Computed values

| Formula | System | Theory | Remark | Result |
|---|---|---|---|---|
| near-interface Si dangling bond with three C neighbours at nitrided SiO<sub>2</sub> on the (0001) and (000-1) faces of 4H-SiC | 0.7 Å into the 4H-SiC from interface 1, the Si face, (0001), of 4H-SiC against nitrided SiO2, total charge 0, reaction: Si• + H2S → Si-SH + H | RPBE | one path at one site in one model; the bonds that change differ from those named; a doubtful saddle; no saddle lies above both ends; not checked against measurements | apparent activation energy relative to the separated neutral dangling bond and gas-phase H<sub>2</sub>S 1.97 eV |
| silicon dangling bond with two Si neighbors and one O neighbor, near the interface between Si(001) and HfO<sub>2</sub> | 0.4 Å into the Si from interface 1, the upper (001) face of Si against HfO2, total charge 0, reaction: Si• + H2S → Si-SH + H | RPBE | one path at one site in one model; the bonds that change differ from those named; the released atom ends up bonded, not free; not checked against measurements | apparent activation energy relative to the separated neutral dangling bond and gas-phase H<sub>2</sub>S 1.28 eV; energy change from the isolated neutral dangling bond and gaseous H<sub>2</sub>S to the final state 1.07 eV |
| threefold-coordinated Ge with two Si and one Ge neighbours and an unpaired dangling bond, near SiO<sub>2</sub> on relaxed Si<sub>0.5</sub>Ge<sub>0.5</sub>(001) | 0.9 Å into the Si0.5Ge0.5 from interface 1, total charge 0, reaction: Ge• + H2S → Ge-SH + H | HISS | one path at one site in one model; the released atom ends up bonded, not free; r2SCAN's zero-point terms may not suit the hybrids; not checked against measurements | apparent activation energy relative to the separated neutral dangling bond and gas-phase H<sub>2</sub>S 1.30 eV |